Calculated properties

| Compound | Symmetry | System | Functional | Remark | Substitution energy [eV] |
|---|---|---|---|---|---|
| YPt2B | P3212 | Ni substituting for Pt, 1 in 18 | DFT-HSE06 | - | 1.31 |
| Y3Pd2Zn | No. 123 | substitutional Co impurity at the Pd site, 1 in 8 | WC | doubtful: it includes the strain energy of another functional's geometry | 1.66 |
| Sc7Cl12 | No. 148 | substitutional In impurity at the Sc site (6-fold site), 1 in 14 | DFT-r2SCAN | - | 2.17 |
| W2P3 | No. 12 | substitutional Se impurity at the P site (site 1 of 3), 1 in 18 | PET-OMat-S (machine-learned potential) | - | 0.52 |